Ir8Cu [I4/mmm], (100) surface, 4.0 Å film
functional: HISS
work function: 4.38 eV

LuB12 [Fm-3m], (001) surface, 11.1 Å film
functional: rev-vdW-DF2
work function: 5.57 eV
experiment: LuB12 (phase not stated): work function = 4.3 eV (compact sample, effective value at 1900 K, thermionic emission)

tetragonal Mg4Pt5Al [#123], (101)-oriented surface, 8.6 Å film
functional: v2-sregTM
work function: 4.12 eV

orthorhombic Sr3Zn2Sn2 [#71], (010)-oriented surface, 12.0 Å film
functional: HSE
work function: 3.40 eV

monoclinic W2ReS4Se2 [#8], nanosheet, 1 layer
functional: r²SCAN
remark: doubtful
work function: 4.14 eV

Cr2Rh5, slab cut parallel to the (001) plane, about 10 Å thick ({11-23} on the underlying hexagonal axes)
functional: GGA-PBEsol
work function: 4.56 eV

Sr2Ca2Bi2S [I4/mmm], (100) surface, 7.8 Å film
functional: HSE
remark: doubtful
work function: 3.20 eV

hexagonal TaCrGe [#189], (10-10)-oriented surface, 5.8 Å film
functional: r²SCAN
work function: 4.36 eV

monoclinic Pd8Al2Sb [#12], (100)-oriented surface, 13.2 Å film
functional: HSE03
work function: 4.47 eV

tetragonal Pt2Ag3 [#84], (001)-oriented surface, 8.0 Å film
functional: HSE
work function: 4.92 eV

tetragonal Hf4NbN4 [#87], (001)-oriented surface, 9.1 Å film
functional: r²SCAN
work function: 2.92 eV

TaMo2Se6 [Cm], sheet, 2 layers
functional: vdW-DF2
work function: 5.71 eV

tetragonal Zr5Rh4Cu [#123], (110)-oriented surface, 4.6 Å film
functional: HISS
work function: 3.82 eV

ZrAu2, (100) film, about 7 Å thick
functional: GGA-PBEsol
work function: 4.15 eV

BiTeSe4 [P2/m], sheet, 1 layer
functional: r²SCAN
work function: 5.84 eV

cubic TiRhCuSn [#216], (110)-oriented surface, 8.8 Å film
functional: optB86b-vdW
work function: 4.53 eV

rutile WO2 [#136], (101)-oriented surface, 4.7 Å film
functional: r²SCAN
work function: 3.90 eV
experiment: WO2 (P21/c): work function = 4.95 eV

orthorhombic YZr5In6 [#71], (001)-oriented surface, 13.4 Å film
functional: GGA-PBEsol
work function: 3.98 eV

trigonal LaScPt2Ge2 [#164], (10-10)-oriented surface, 15.1 Å film
functional: r²SCAN
work function: 4.65 eV

Ag3CuIn [Pnma], (100) surface, 13.9 Å film
functional: r2SCAN+D3(BJ)-ATM
work function: 4.25 eV

orthorhombic TaMoS3Se [#26], nanosheet, 2 layers
functional: MS0
remark: doubtful
work function: 6.10 eV

hexagonal BaPdP [#187], (11-20)-oriented surface, 10.4 Å film
functional: optB88-vdW
work function: 3.20 eV

monoclinic La2AgSi2 [#12], (010)-oriented surface, 8.9 Å film
functional: GGA-PBEsol
work function: 3.20 eV

La2Al2Se, slab cut parallel to the (11-20) plane, about 9 Å thick (on the ordered crystal's own axes), with Lu for the outermost La
functional: HSE
work function: 4.02 eV

Ti7Nb3, slab cut parallel to the (100) plane, about 13 Å thick (on the ordered crystal's own axes)
functional: r²SCAN
work function: 3.60 eV

CaPdNiP2, slab cut parallel to the (100) plane, about 8 Å thick, with La for the outermost Ca
functional: HISS+SOC
work function: 3.62 eV

monoclinic CoNiInSb [#4], (100)-oriented surface, 14.6 Å film
functional: vdW-DF2
work function: 4.64 eV

tetragonal VW8 [#139], (110)-oriented surface, 19.9 Å film
functional: HSE
work function: 4.89 eV

tetragonal TaRu5Si4 [#123], (110)-oriented surface, 6.2 Å film
functional: HISS
work function: 4.89 eV

trigonal Ti3Pd4In2 [#164], (10-10)-oriented surface, 7.7 Å film
functional: r2SCAN+D3(BJ)
work function: 4.22 eV

orthorhombic CoNi3 [#44], (100)-oriented surface, 6.1 Å film
functional: LDA
work function: 4.40 eV

tetragonal ScAuAg [#107], (110)-oriented surface, 9.9 Å film
functional: HSE
work function: 4.11 eV